Compound	System	Functional	Remark	ΔEB(O 1s, initial state) with respect to the pristine-film O average [eV]	O 1s binding energy shift in the initial-state approximation, relative to the same atom without the defect [eV]
a-InGaZnO4 model prepared by cooling at 270 K/ps	O atom (bonded to 1 In, 1 Ga and 2 Zn; 3.48 Å from the defect) at interstitial H (charge -1; as H on metal; nearest metals Zn at 1.7 Å, In at 2.0 Å, Zn at 2.1 Å, Ga at 2.7 Å and Ga at 3.4 Å)	DFT-r2SCAN	not checked against measurements; a learned potential made the glass; usually not the lowest form at this charge; without the cell's charged background, about 0.2 eV higher per unit of positive charge; with the core hole its sign may differ	0.25	0.08